Computed values

Within HSE06, interstitial H near the interface of Si2N2O on Si(001) (0.5 Å into the Si from interface 1, bonded to 1 Si at charge +1, bonded to 1 Si at charge -1) (remark: one site in one model; this method missed its lab check) is found to have an isotropic Si-29 hyperfine coupling of the atom with the most spin (charge state 0) of -305.5 MHz.